First-principles data

Formula, Symmetry, Theory, Result, experiment
Rb2PdF3Cl, Amm2, ωB97X, calculated E_g (direct) 9.017 eV, -
tetragonal CdS, "P4₂/mnm, #136", r²SCAN, calculated VBM–CBM gap 1.72 eV, "CdS (hexagonal): band gap 2.5 eV (direct, bulk)"